{"formula": "silver gallium aluminum sulfide (Ag2GaAlS4)", "sg": "I-4, No. 82", "case": "+2.4% (001) biaxial strain", "xc": "r²SCANh+D4", "calculated min. direct gap [eV]": 2.646}
{"formula": "HfZr2TiO8", "sg": "P-4m2", "xc": "r2SCAN meta-GGA", "calculated min. direct gap [eV]": 2.662}
{"formula": "tetragonal Ruddlesden-Popper Sr3Hf2O7", "sg": "I4/mmm, No. 139", "case": "(001) biaxial strain, ε∥ = +1.6%, ε⊥ = 0", "xc": "r2SCAN meta-GGA", "calculated min. direct gap [eV]": 4.318}
{"formula": "γ-P3N5", "sg": "Imm2", "case": "at 2 GPa", "xc": "revTPSS", "calculated min. direct gap [eV]": 3.377}